With DD-PBE0 on r²SCAN geometries, we obtain for an excess Co atom in non-crystalline Al3O3N (charge 0, mean over cells) (remark: not checked against measurements; a learned potential made the glass; a lower path may be missing; charge or spin leaves the guest in some cells; an electronic state is unsure) a diffusion barrier for 10 Å of travel starting at the global-minimum site of 1.86 eV.

With DFT-r2SCAN, we obtain for an extra Ir atom in amorphous Ga2O3 (charge 0, mean over cells) (remark: not checked against measurements; a learned potential made the glass; charge or spin leaves the guest in some cells) a diffusion barrier for 10 Å of travel starting at the global-minimum site of 3.08 eV.

Calculations on an added Ge atom in hydrogenated amorphous silicon carbide with 42% H (SiC:H) (charge 0, mean over cells) with DFT-r2SCAN (remark: not checked against measurements; the glass is a bond-switching model; an electronic state is unsure) yield a diffusion barrier for 10 Å of travel starting at the global-minimum site of 3.34 eV.

Calculations on an extra Mg atom in amorphous Ta3N5 (charge +2, mean over cells) with r²SCAN+rVV10 on r²SCAN geometries (remark: not checked against measurements; a learned potential made the glass) yield a diffusion barrier for 10 Å of travel starting at the global-minimum site of 3.32 eV.

With PBEsol on r²SCAN geometries, we obtain for an extra Rh atom in amorphous GeS2 (charge +1, mean over cells) (remark: not checked against measurements; a learned potential made the glass; the guest binds to a flaw of the glass in some cells; the glass settles at the lowest site, which raises the barrier) a diffusion barrier for 10 Å of travel starting at the global-minimum site of 2.07 eV.

Calculations on an extra Ni atom in amorphous silicon oxycarbide with 9% C and no H (charge +1, mean over cells) with r²SCAN+rVV10 on r²SCAN geometries (remark: not checked against measurements; the glass is a bond-switching model) yield a diffusion barrier for 10 Å of travel starting at the global-minimum site of 1.28 eV.

Calculations on amorphous silicon oxycarbide with 9% C and without H, containing one interstitial Ir atom (charge 0, mean over cells) with r²SCAN+rVV10 on r²SCAN geometries (remark: not checked against measurements; the glass is a bond-switching model) yield a diffusion barrier for 10 Å of travel starting at the global-minimum site of 2.54 eV.

With PBEsol on r²SCAN geometries, we obtain for an extra Y atom in organosilicate glass (SiCOH) with CH2 as a quarter of its bridges (charge +1, mean over cells) (remark: not checked against measurements; the glass is a bond-switching model; a lower path may be missing) a diffusion barrier for 10 Å of travel starting at the global-minimum site of 2.93 eV.